DFT results

monoclinic TaTi2Se6 [C2/m], -2.4% biaxial strain in the (001) plane / optB88-vdW / DOS within ~0.2 eV of E_F 0.440 states/eV per atom
monoclinic Zr2NiGeSi [C2/m], +2.4% biaxial strain in the (001) plane / DFT-PBEsol / DOS within ~0.2 eV of E_F 0.537 states/eV per atom / E_strain 15.20 meV per atom / mean in-plane stress (negative in compression) 6.299 GPa
orthorhombic Hf2ZnAl [Amm2] / DFT-PBEsol / DOS within ~0.2 eV of E_F 0.798 states/eV per atom / Fermi velocity averaged over the Fermi surface 3.775 10⁵ m/s / Voigt–Reuss–Hill shear modulus 75.36 GPa / VRH-averaged elastic modulus E 187.2 GPa / energy difference ΔE with respect to the Pmmm phase -29.23 meV per atom / VRH Poisson's ratio 0.242
cubic Co7Pt [Fm-3m], +3% biaxial strain in the (001) plane, other dimensions held / DFT-r2SCAN / DOS within ~0.2 eV of E_F 0.798 states/eV per atom / electron spin polarization in an energy window around E_F -69.42 % / highest spin moment of any atom 2.036 Bohr magnetons / mean in-plane stress (negative in compression) 11.36 GPa
orthorhombic PdTeSe [Pmn21] / DFT-r2SCAN / DOS within ~0.2 eV of E_F 0.461 states/eV per atom
tetragonal ZnSc2GeO6 [P4/mmm] / DFT-r2SCAN / DOS within ~0.2 eV of E_F 0.138 states/eV per atom
IrPd2AgO6 [R3], on the lattice of IrNi2AgO6 / DFT-r2SCAN / DOS within ~0.2 eV of E_F 0.498 states/eV per atom
GdAu2Mg [Fm-3m] / DFT-HSE06 / DOS within ~0.2 eV of E_F 0.541 states/eV per atom / electron spin polarization in an energy window around E_F -2.18 % / elastic constant C11 105.3 GPa / elastic constant C12 70.95 GPa / elastic constant C44 -5.55 GPa / highest spin moment of any atom 7.187 Bohr magnetons
tetragonal LuRu2GeSi [I4mm] / MVS / DOS within ~0.2 eV of E_F 0.501 states/eV per atom
SrAuAs [P-6m2] / r2SCAN+SOC / DOS within ~0.2 eV of E_F 0.196 states/eV per atom / Fermi velocity averaged over the Fermi surface 3.659 10⁵ m/s
Sc4PTeSeS [P2/m] / DFT-HSE06 / DOS within ~0.2 eV of E_F 0.354 states/eV per atom
hexagonal Y3Pd2In3 [P-62m], -0.8% biaxial strain in the (0001) plane / DFT-r2SCAN / DOS within ~0.2 eV of E_F 0.570 states/eV per atom / E_strain 1.342 meV per atom / mean in-plane stress (negative in compression) -1.004 GPa
Mn3Ge [P63/mmc], +2.4% uniaxial strain along [1-100] / DFT-PBEsol / DOS within ~0.2 eV of E_F 1.230 states/eV per atom / electron spin polarization in an energy window around E_F 45.44 % / highest spin moment of any atom 1.454 Bohr magnetons / E_strain 4.481 meV per atom / longitudinal stress in uniaxial tension (+) or compression (−) 5.259 GPa [experiment: unstrained Mn3Ge (hexagonal, P63/mmc): ordered moment = 2 μB (for Mn, neutron diffraction)]
Sn2MnTe4 [R-3m], on the lattice of Ge2MnTe4 / r2SCAN+rVV10 / DOS within ~0.2 eV of E_F 0.374 states/eV per atom / electron spin polarization in an energy window around E_F 31.71 % / highest spin moment of any atom 4.019 Bohr magnetons
L10 titanium aluminide, +0.75% uniaxial strain along [110] / DFT-PBEsol / DOS within ~0.2 eV of E_F 0.927 states/eV per atom / Fermi velocity averaged over the Fermi surface 3.607 10⁵ m/s / E_strain 0.286 meV per atom / longitudinal stress in uniaxial tension (+) or compression (−) 0.912 GPa
monoclinic Co2Pt3Ni3 [Cm] / DFT-PBEsol / DOS within ~0.2 eV of E_F 1.111 states/eV per atom / electron spin polarization in an energy window around E_F -61.41 % / highest spin moment of any atom 1.885 Bohr magnetons